DFT results

crystal & space group & case & functional & remark & result \\
\hline
the reaction Rh(CH2CHCHCH2)(Cp)* → Rh(CH2CHCHCH2)* + (Cp)* on Rh(111) precovered with 10.2 O per nm² & - & 1.57 nm² cell & rev-vdW-DF2 & this method missed its lab check on clean surfaces' barriers; the saddle has no imaginary mode on a rigid slab & E$_{TS}$ relative to the gas-phase reactant -1.40 eV; difference in gas-referenced transition-state energy between the covered and clean surfaces (covered − clean) 1.44 eV \\
isolated Na adatom on a 1T-PtS$_{2}$ monolayer & - & - & transition-state theory on HSE06//r2SCAN+rVV10 with r2SCAN+rVV10's prefactor & the same calculation in r2SCAN+rVV10 missed its lab check on barriers; the program warned about an electronic state; may depend on the cell and k-mesh & Γ$_{hop}$ per path in the easiest direction at 25 °C 7.5e+10 s⁻¹ \\
substitutional CO on the Se site in freestanding single-layer 1T-PtSe$_{2}$ & - & - & r2SCAN+rVV10 & depends on the cell's size; a lower bound, as the guest's own compounds aren't counted; not checked against measurements & neutral formation energy, Pt-rich, with C from graphite and O from O$_{2}$ gas -0.16 eV; neutral formation energy, Se-rich, with C from graphite and O from O$_{2}$ gas 0.37 eV \\
amorphous InGaO_x (In/Ga = 1/2) & - & O atom (bonded to 2 In and 2 Ga; to 1 In and 2 Ga without the defect; 3.93 Å from the defect) at an O vacancy (charge +2; the missing O was bonded to 3 In and 1 Ga; nearest metals In at 2.3 Å, In at 2.3 Å, Ga at 2.5 Å, In at 2.9 Å and Ga at 3.6 Å) & LAK on r2SCAN geometries & such values missed their lab check; a learned potential made the glass; includes a lasting rearrangement of the glass & nuclear quadrupole coupling constant C_Q of ¹⁷O 2.74 MHz \\
wurtzite gallium mononitride & - & defect pair of zinc replacing gallium and beryllium replacing gallium, in its lowest form at each charge & r2SCAN meta-GGA & not checked against measurements & relaxation volume in charge state -1 with the Fermi level at the valence band maximum -5.6 Å³; Ω$_{rel}$ for q = -1 with E$_{F}$ at the conduction-band minimum -11.4 Å³; formation energy shift per percent of tensile biaxial (001) strain, q = -1, at E$_{F}$ = E$_{V}$ 158 meV/%; rate of change of the formation energy with uniaxial-stress tensile strain along [100], q = -1, Fermi energy at the valence band edge, lowest value over orientations 26 meV/%; formation energy change per unit tensile strain under [100] uniaxial stress, highest value over orientations, q = -1, E$_{F}$ at the valence band maximum 67 meV/% \\
theta-Al2O3 & C2/m & N on O's site, charge +2, at a 3-fold site of O, C1 symmetry, local vibrational mode: the only one, mainly a stretch of O-N & RPBE at r2SCAN's lattice & its lab check passed, but had no case like this & ω$_{harm}$ 1009 cm^-1 \\
the reaction Ta(CH3O)3(NH)* + H* → Ta(CH3O)2(NH)* + CH3OH* on N-terminated ε-TaN(10-11) & - & - & r2SCAN+rVV10//rev-vdW-DF2 & the same calculation in rev-vdW-DF2 missed its lab check; a lower path, on which other bonds change too, may exist; only an estimate, as no saddle converged & activation barrier with respect to the separately adsorbed reactants 2.30 eV \\
reaction IrCp(CO)2* + O* → Ir(cyclo[CCHCHCHCH])(CO)2* + OH* on Ir(100) & - & - & rev-vdW-DF2 & this method missed its lab check; an adsorbate's ring lies on the surface, and has nearly left its metal & activation barrier with respect to the separately adsorbed reactants 1.40 eV \\
elemental silicon-I & - & substitutional selenium, neutral & HSE06 (partly with r2SCAN force constants) + T-matrix & not checked against measurements; rough, as its electronic state depends on the k-points; the force constants are rough & lowest phonon resonance frequency (sharp or broad resonance) in the scattering phase shifts 3.0 THz \\
bare Al(111) slab & - & F atom (in F5W; bonded to W; F-W 1.90 Å) of the adsorbed product of the step WF6 → WF5* + F*, coverage 0.91 per nm² & PBEsol ΔSCF on r2SCAN+rVV10 geometries & its lab check passed, but had no case like this; the product may have lower forms & BE(F 1s) relative to the Fermi edge with single-line experimental calibration 683.34 eV \\
bare Cu(111) & - & F atom (bonded to I, and to Cu of the surface; F-I 2.13 Å, F-surface Cu 2.12 Å; one of 2 alike) of intact adsorbed IF5, coverage 1.14 per nm² & PBEsol ΔSCF on r2SCAN+rVV10 geometries & not checked against measurements; partly dissociated, with a bond stretched by over 18% & ΔE$_{B}$(F 1s) + Φ(adsorbate-free surface), relative to the average over 5 F bonded to I in gaseous IF$_{5}$ -4.78 eV \\
tetragonal rutile tin(IV) oxide & - & defect pair of fluorine replacing oxygen and aluminum replacing tin, charge +1, spin 1/2, about Cs symmetry, nucleus: O with 1 Al at 2.04 Å and 2 Sn at 2.24 Å, with the most spin & r2SCAN on HSE06 geometries & in a test radical the isotropic part was over 25% off the all-electron value & isotropic part of the ¹⁷O hyperfine tensor -86.0 MHz; anisotropic ¹⁷O hyperfine coupling constant b (A∥ = a + 2b) -105 MHz \\
α-cristobalite SiO2(101) with 4.9 single silanols per nm² & - & band of the Mg-O stretch of OH2 bonded to Mg (one mode per cell) at the reacting site before the step Mg-O-H* + Hf(NMe2)4 → Mg-O-Hf(NMe2)3* + HNMe2 (earlier: MgCp2 binds at O-H and loses Cp as CpH, then H2O replaces the grafted group's Cp with OH, releasing CpH), 1.6 nm² cell & rev-vdW-DF2 & other bonds also changed, which the equation doesn't show & average length of the bonds undergoing the stretching vibration 2.010 Å \\
reaction Al(CH3)3* → Al(CH3)2* + CH3* on Al-terminated θ-CuAl2(001) precovered with 1.1 iPr-amd per nm² & - & 1.83 nm² cell, iPr-amd: N,N'-diisopropylacetamidinate & optB88-vdW//rev-vdW-DF2 & this method puts whole depositions too far uphill & reaction energy with each species adsorbed separately -0.10 eV \\
monoclinic hafnium dioxide & P2$_{1}$/c & defect pair of interstitial fluorine and sulfur replacing oxygen, charge 0, spin 1/2, on the O site with 3 Hf at a mean 2.08 Å, about C1 symmetry, nucleus: Hf with 7 O at 2.10 to 2.25 Å and 1 S at 2.55 Å, 2.55 Å from the atom with the most spin & DD-PBE0 on HSE06 geometries & this charge is never the stable one & atomic spin population (Voronoi partitioning) -0.002 electrons \\
shorted MFM stack of RuAl(110)/o-Hf$_{0.5}$Zr$_{0.5}$O$_{2}$(001) (Pca21)/RuAl(110) & - & 8 cation planes thick, ordered alloy, CsCl-type RuAl strained to fit the film, abrupt single-domain model, polarization counted from cubic fluorite, with 1/2 N added for each outermost cation at its top interface & r2SCAN+rVV10 & not checked against measurements & ferroelectric modulation of the two-interface mean electron barrier (P↑ minus P↓) -0.22 eV; energy of the up-polarized state relative to the down-polarized state -0.25 J m-2; top-electrode voltage at which both polarization states are equally stable (to first order) 0.24 V \\